Si(111), with one H on each top Si atom, recoil ejection of SiH from the surface, kick along the outward normal to the group SiH as a whole, which has 3 Si-Si bonds to the surface and whose Si lies 1.50 Å below the highest atom, 1.15 nm² cell at 0 K by RPBE on r²SCAN geometries (remark: the same calculation in r2SCAN missed its lab check on differences between elements' cohesive energies) -> energy required to fully detach neutral SiH without re-optimisation of either fragment 6.10 eV
initially clean amorphous Al₂O₃ with 7.2 O atoms per nm² each replaced by 2 F, 1.11 nm² cell by HSE06//r²SCAN+rVV10 (remark: a rebuilt layer, which a real surface needn't reach; one patch of a glass that a learned potential made; the slab may be too thin) -> ΔV_vac relative to the unmodified surface, referenced to the bulk-like potential in the slab interior 1.11 eV
InGaZnO₄ (amorphous, low density, 5.24 g/cm³), O atom (bonded to 2 Ga and 1 Zn; 2.50 Å from the defect) at interstitial H (charge +1; as a hydroxyl; nearest metals In at 2.6 Å, Zn at 2.7 Å, Zn at 2.7 Å, Zn at 2.7 Å and Ga at 3.3 Å) by r2SCAN meta-GGA (remark: not checked against measurements; a learned potential made the glass; without the cell's charged background, about 0.2 eV higher per unit of positive charge; with the core hole its sign may differ) -> initial-state O 1s core-level shift (CLS) from the mean O binding energy in the defect-free film 0.07 eV, initial-state oxygen 1s core-electron binding energy minus that of the same atom without the defect 0.09 eV
bare ruthenium(0001), RuO4 adsorbed on a full inhibitor layer of butylamine (bound by BuNH2 → C4H10N* + ½ H2; 2.5 per nm²), 1.57 nm² cell by transition-state theory on r²SCAN+rVV10 (remark: not checked against measurements; with estimated vibrations) -> activation energy of non-dissociative desorption at 250 °C (Arrhenius) 5.29 eV, log10 of the frequency factor for molecular desorption in s⁻¹ at 250 °C 17.7, log10 of the rate coefficient for molecular desorption in s⁻¹ at 150 °C -45.3, log10 of the rate coefficient for molecular desorption in s⁻¹ at 250 °C -33.3, log10 of the rate coefficient for molecular desorption in s⁻¹ at 350 °C -25.1
wurtzite BeO (space group P63mc), interstitial F, with the pure elements as reservoirs by r²SCAN with HSE06 band edges (remark: a lower state may be missing; not checked against measurements) -> formation energy with the Fermi level at midgap 2.06 eV, most stable charge state with the Fermi level at midgap -1 e
niobium (space group Im-3m), substrate-free layer, 0.94 nm thick, parallel to the (110) plane, 4 atomic layers, 300 K, current along [1-1-1] by r2SCAN meta-GGA (remark: not checked against measurements) -> ballistic conductance per unit width for a Fermi level shift of -0.2 eV 18.9 G₀/nm, ballistic conductance per unit width for a Fermi level shift of -0.1 eV 17.8 G₀/nm, ballistic conductance per unit width for a Fermi level shift of +0.1 eV 15.0 G₀/nm, ballistic conductance per unit width for a Fermi level shift of +0.2 eV 14.2 G₀/nm
monoclinic hafnium oxide (space group P2₁/c), nickel interstitial defect (Niᵢ), charge +3, spin 1/2, about C1 symmetry, nucleus: Hf with 7 O at 2.02 to 2.23 Å and 1 Ni at 2.56 Å, 2.56 Å from the atom with the most spin by r²SCAN on HSE06 geometries (remark: hardly checked against measurements for such a metal; the isotropic part lacks core polarization) -> ¹⁷⁷Hf isotropic hyperfine parameter a_iso -3.33 MHz, ¹⁷⁷Hf anisotropic hyperfine parameter b (A∥ = a + 2b) -0.42 MHz
dissociative electron ionisation of an isolated SiF₂Br₂ molecule giving neutral SiF₂Br, Br⁺ and 2 outgoing electrons by CCSD(T)//ωB97X-D3(BJ) (remark: not checked against measurements) -> reaction threshold energy from thermochemistry at 0 K 15.76 eV
amorphous Ga₂O₃, H atom (neighbours Ga at 1.75 Å (which has 4 O), Ga at 1.78 Å (4 O); nearest O at 2.38 and 2.69 Å) at an O vacancy holding one H (charge 0; as H on metal; the missing O was bonded to 3 Ga; nearest metals Ga at 1.9 Å, Ga at 2.0 Å, Ga at 3.0 Å, Ga at 3.0 Å and Ga at 3.0 Å) by r2SCAN meta-GGA (remark: not checked against measurements; a learned potential made the glass; this form is never the stable one in HSE06) -> isotropic ¹H HFCC 15.3 MHz, weakest principal hyperfine coupling to the hydrogen-1 nucleus 12.5 MHz, ¹H hyperfine coupling tensor principal component (intermediate in magnitude) 13.0 MHz, principal ¹H hyperfine coupling constant of greatest magnitude 20.5 MHz
the aqueous equilibrium [Fe(H2O)6]³⁺ + C2H3N ⇌ [Fe(C2H3N)(H2O)5]³⁺ + H2O, ligand, in any protonation state: acetonitrile by LC-ωPBE-D3(BJ)/SMD//B3LYP-D4 with no outer waters (remark: the same calculation in ωB97M-V/SMD missed its lab check; the method's mean absolute error on like measurements is 8.8 log units) -> log₁₀ K_bind (25 °C) -0.8
gas-phase reaction HN(CH3)2 + Si(CH3)(OSiH3)3 → CH4 + Si(OSiH3)3(N(CH3)2), second reactant: a molecular model of a methyl; surface modeled: a low-k organosilicate by ωB97X-D3(BJ) -> Δ‡S at 298 K and 1 bar (singlet PES, referenced to separated reactants) -174.0 J/(mol K), ΔZPVE from the separated reactants to the singlet TS -6.3 kJ mol⁻¹
cobalt monosilicide (space group P2₁3), chlorine interstitial defect (Clᵢ) by r²SCAN + defect scattering theory (remark: not checked against measurements; only the initial slope, as a whole at.% may add far less; may not be converged with the cell's size; a host atom left its site as it relaxed) -> residual resistivity per atomic percent in the dilute limit 1600 μΩ cm per at.%
CO adsorbed on β-Si3N4(0001) with 6.0 F and 6.0 NH per nm², coverage 0.67 per nm², intact by ωB97M-V//r²SCAN+rVV10 (remark: not checked against measurements) -> ΔE_ads (negative means binding) -0.19 eV
Mo(CH₂CHCH₂)₄(a) → Mo(CH₂CHCH₂)₃(CH₂CHCH)(a) + H(a) on the Mo(110) facet by rev-vdW-DF2 (remark: the barrier may be too low, as DFT didn't follow the whole path) -> C-H bond length in the transition state (breaking bond) 1.31 Å, transition-state imaginary-mode wavenumber with immobile slab atoms, sign dropped 280 1/cm, transition-state net Bader charge of the adsorbate -1.75 e, ZPE correction to the forward barrier -0.08 eV
amorphous In-Ga oxide (In:Ga = 1:2), O atom (bonded to 3 In and 1 Ga at 2.10 to 2.23 Å), defect-free, quenched sample 1 by LAK on r²SCAN geometries (remark: such values missed their lab check; a learned potential made the glass) -> C_Q (e²qQ/h) of ¹⁷O -1.59 MHz
amorphous In-Ga-Zn-O (In:Ga:Zn = 5:1:6), O atom (neighbours Zn at 1.95 Å (which has 4 O), Zn at 2.07 Å (3 O), In at 2.24 Å (5 O), In at 2.30 Å (6 O); 2.66 Å from the defect) at an O vacancy holding one H (charge 0; as H on metal; the missing O was bonded to 1 In and 3 Zn; nearest metals Zn at 1.9 Å, Zn at 2.0 Å, In at 2.2 Å, Zn at 2.2 Å and Zn at 3.1 Å) by r2SCAN meta-GGA (remark: a learned potential made the glass; it may ionize in a larger cell; this form is never the stable one in HSE06) -> s-orbital spin population in the atom's PAW sphere 0.004 electrons, p component of the local spin magnetization in the PAW sphere 0.023 electrons